{"formula": "GdYN2", "sg": "P4/mmm", "case": "(110)-oriented surface, 7.3 Å thick layer", "xc": "DFT-PBEsol", "workfunction [eV]": 2.89}